{"formula": "y-YDS", "case": "substitutional tungsten impurity at the yttrium site (W_Y), substitution level 1/8", "xc": "r²SCAN", "substitution energy [eV]": 8.19}
{"formula": "In3N2P", "sg": "P1", "case": "S substituting for N (site 2 of 4), 1 in 16", "xc": "optPBE-vdW", "remark": "doubtful", "substitution energy [eV]": -1.30}
{"formula": "beta′-Mg9Si5", "case": "substitutional lithium impurity at the magnesium site (Li_Mg) (4-fold site), substitution level 1/18", "xc": "optPBE-vdW", "remark": "doubtful: it includes the strain energy of another functional's geometry", "substitution energy [eV]": -0.07}
{"formula": "MgCdZn2S4", "sg": "I-42m", "case": "substitutional oxygen impurity at the sulfur site (O_S), substitution level 1/20", "xc": "MACE-MPA-0 (machine-learned potential)", "substitution energy [eV]": -1.15}
{"formula": "Ti4C2GeSn", "sg": "P-6m2", "case": "substitutional zinc impurity at the tin site (Zn_Sn), substitution level 1/4", "xc": "r2SCAN+SOC", "substitution energy [eV]": -0.09}
{"formula": "Ge2As2Te5", "sg": "P-3m1", "case": "substitutional indium impurity at the tellurium site (In_Te) (next to 3 As), substitution level 1/20", "xc": "HSE", "remark": "doubtful: it includes the strain energy of another functional's geometry", "substitution energy [eV]": 0.04}
{"formula": "BaAuZn2Si", "sg": "I4mm", "case": "In substituting for Zn, 1 in 10", "xc": "r2SCAN+SOC", "remark": "doubtful: it includes the strain energy of another functional's geometry", "substitution energy [eV]": -0.08}
{"formula": "TaW3Mo4", "sg": "Pmmm", "case": "substitutional rhenium impurity at the tungsten site (Re_W) (site 2 of 2), substitution level 1/12", "xc": "r²SCAN", "substitution energy [eV]": 0.00}
{"formula": "NbFeIrNi", "sg": "Pmmm", "case": "substitutional platinum impurity at the nickel site (Pt_Ni), substitution level 1/8", "xc": "r2SCAN+rVV10", "remark": "doubtful: it includes the strain energy of another functional's geometry", "substitution energy [eV]": -0.57}
{"formula": "Ba3ZrTi2O9", "sg": "Amm2", "case": "substitutional sulfur impurity at the oxygen site (S_O) (next to 1 Ti), substitution level 1/18", "xc": "DFT-LDA", "remark": "doubtful: it includes the strain energy of another functional's geometry", "substitution energy [eV]": 3.95}
{"formula": "Mg5GaSn", "sg": "P4/mmm", "case": "substitutional cadmium impurity at the gallium site (Cd_Ga), substitution level 1/8", "xc": "PET-MAD-S 1.6 (machine-learned potential)", "substitution energy [eV]": 0.30}
{"formula": "Ti2Te", "sg": "I4/mmm", "case": "substitutional lead impurity at the titanium site (Pb_Ti), substitution level 1/18", "xc": "GGA-PBEsol", "substitution energy [eV]": 2.11}
{"formula": "Ta7NbN4", "sg": "P3m1", "case": "substitutional oxygen impurity at the nitrogen site (O_N) (site 4 of 4), substitution level 1/16", "xc": "GGA-PBEsol", "substitution energy [eV]": -0.08}
{"formula": "KZnP", "sg": "P6_3/mmc", "case": "substitutional tellurium impurity at the phosphorus site (Te_P), substitution level 1/8", "xc": "r²SCAN", "substitution energy [eV]": 0.74}
{"formula": "MgAu8Al2", "sg": "P-1", "case": "Hg substituting for Al, 1 in 6", "xc": "HSE", "substitution energy [eV]": 1.30}
{"formula": "anatase titanium(IV) oxide", "case": "substitutional phosphorus impurity at the titanium site (P_Ti), substitution level 1/10", "xc": "GGA-PBEsol", "substitution energy [eV]": 4.45}
{"formula": "CuCNS", "sg": "P63mc", "case": "Ga substituting for Cu, 1 in 8", "xc": "r²SCAN", "substitution energy [eV]": 0.99}
{"formula": "Rb3NaW2O8", "sg": "P-3m1", "case": "substitutional molybdenum impurity at the tungsten site (Mo_W), substitution level 1/6", "xc": "GGA-PBEsol", "remark": "doubtful: two programs disagree under PBEsol", "substitution energy [eV]": 0.54}
{"formula": "Sr2TiTaO6", "sg": "Fm-3m", "case": "substitutional rubidium impurity at the strontium site (Rb_Sr), substitution level 1/8", "xc": "r²SCAN", "remark": "doubtful", "substitution energy [eV]": 1.55}
{"formula": "Sn3Ge5", "sg": "Cm", "case": "Sb substituting for Sn (site 3 of 3), 1 in 12", "xc": "LAK", "remark": "doubtful: it includes the strain energy of another functional's geometry", "substitution energy [eV]": 0.41}
{"formula": "Sr2Ni9Ga", "sg": "Cmmm", "case": "substitutional aluminum impurity at the gallium site (Al_Ga), substitution level 1/4", "xc": "r²SCAN", "remark": "doubtful", "substitution energy [eV]": -0.04}
{"formula": "Hf2PdNi3Al2", "sg": "P-4m2", "case": "Fe substituting for Ni (site 2 of 3), 1 in 12", "xc": "BLYP", "remark": "doubtful: it includes the strain energy of another functional's geometry", "substitution energy [eV]": 0.43}
{"formula": "CaPdAuAg", "sg": "I-4m2", "case": "substitutional copper impurity at the gold site (Cu_Au), substitution level 1/8", "xc": "r²SCAN", "substitution energy [eV]": 1.15}
{"formula": "In4AlP4As", "sg": "Imm2", "case": "substitutional zinc impurity at the indium site (Zn_In) (site 3 of 4), substitution level 1/12", "xc": "r²SCAN", "substitution energy [eV]": 0.87}
{"formula": "Cd2Zn5S7", "sg": "R3m", "case": "substitutional iodine impurity at the sulfur site (I_S) (site 5 of 7), substitution level 1/21", "xc": "MACE-MPA-0 (machine-learned potential)", "substitution energy [eV]": 0.92}
{"formula": "HfIrAl5", "sg": "P4/mmm", "case": "substitutional titanium impurity at the hafnium site (Ti_Hf), substitution level 1/4", "xc": "DFT-LDA", "remark": "doubtful: it includes the strain energy of another functional's geometry", "substitution energy [eV]": 0.19}
{"formula": "In3Te4", "sg": "R-3m", "case": "substitutional chlorine impurity at the tellurium site (Cl_Te) (3-fold site), substitution level 1/16", "xc": "PET-MAD-S 1.6 (machine-learned potential)", "remark": "doubtful: it includes the strain energy of another functional's geometry", "substitution energy [eV]": -1.09}
{"formula": "RhPtSi", "sg": "F-43m", "case": "Zn substituting for Pt, 1 in 8", "xc": "PET-OMat-S (machine-learned potential)", "substitution energy [eV]": 1.13}
{"formula": "MgO8Cl2", "sg": "P2_1/c", "case": "substitutional fluorine impurity at the oxygen site (F_O) (site 4 of 4), substitution level 1/32", "xc": "WC", "remark": "doubtful: it includes the strain energy of another functional's geometry", "substitution energy [eV]": -0.76}
{"formula": "Bi3Te2S", "sg": "P-3m1", "case": "Zn substituting for Bi (next to 3 S), 1 in 18", "xc": "optB88-vdW", "remark": "doubtful: it includes the strain energy of another functional's geometry", "substitution energy [eV]": 0.12}
{"formula": "Nb4O5", "sg": "P42/nmc", "case": "Sn substituting for Nb, 1 in 16", "xc": "r2SCAN+rVV10", "substitution energy [eV]": 3.12}
{"formula": "MgMoRh2", "sg": "P4/mmm", "case": "substitutional indium impurity at the magnesium site (In_Mg), substitution level 1/8", "xc": "GAM", "substitution energy [eV]": -0.38}